According to r2SCAN+rVV10, orthorhombic hafnium sulfide Hf<sub>4</sub>S<sub>5</sub> in Pca2<sub>1</sub> has a ΔE<sub>f</sub> of -1.72 eV per atom. According to r2SCAN, Sr3V2MoGe3 in P21/c has a ΔE<sub>f</sub> of -0.48 eV per atom. According to r2SCAN, tetragonal intermetallic ScNb<sub>2</sub>Pd in P4/nmm has a ΔE<sub>f</sub> of -0.43 eV per atom. According to r2SCAN, CaNi5 in P6/mmm has a ΔE<sub>f</sub> of -0.08 eV per atom. At the r2SCAN+rVV10 level, monoclinic CuRu<sub>2</sub>OI<sub>6</sub> in P2/m shows a ΔE<sub>f</sub> of -0.23 eV per atom. At the r2SCAN+U+rVV10 level, MoF4 in C2/c shows a ΔE<sub>f</sub> of -2.67 eV per atom. At the r2SCAN+rVV10 level, orthorhombic iodine shows a ΔE<sub>f</sub> of 0.00 eV per atom. At the r2SCAN+U+rVV10 level, orthorhombic CrRuSbO<sub>7</sub> in C222<sub>1</sub> shows a ΔE<sub>f</sub> of -1.55 eV per atom.